First-principles data

In3GaSe2S2 (space group R3m) by rVV10 => bulk modulus 30 GPa
Co<sub>3</sub>NiFe<sub>4</sub> (space group Im-3m) by MACE-MPA-0 (machine-learned potential) => bulk modulus 199 GPa
Ti<sub>3</sub>WN<sub>2</sub> (space group Imm2) by PET-OMat-S (machine-learned potential) => bulk modulus 195 GPa
LiYAuTl (space group F-43m) by PET-OMat-S (machine-learned potential) => bulk modulus 69 GPa